Computed values

Calculations on AgAl<sub>5</sub>Se<sub>8</sub> (space group C2) with r2SCAN yield an electronic band gap at the r2SCAN level without SOC of 1.75 eV. Calculations on Mg2NiGe (space group P63/mmc) with r2SCAN yield a density of electronic states at ε<sub>F</sub> of 0.35 per eV per atom. With r2SCAN+rVV10, we obtain for Rb<sub>2</sub>HfBr<sub>2</sub>Cl<sub>4</sub> (space group I4/mmm) a rubidium 4p occupation number per atom of 6.0, a barycentre of the filled part of the Rb 4p band referenced to the valence band edge E<sub>v</sub> of -8.97 eV, a hafnium 5d occupation number per atom of 2.5, a bromine 4p occupation number per atom of 5.5, a barycentre of the filled part of the Br 4p band referenced to the valence band edge E<sub>v</sub> of -1.14 eV and a chlorine 3p occupation number per atom of 5.5. With r2SCAN+rVV10, we obtain for Sr<sub>2</sub>Hf<sub>3</sub>S<sub>8</sub> (space group C2/m) a m<sub>e</sub>* along b of 0.44 m0, an electron effective mass along a direction 3° from [001] of 1.2 m0 and an electron effective mass m* along a direction tilted 3° from the reciprocal axis a* of 1.5 m0.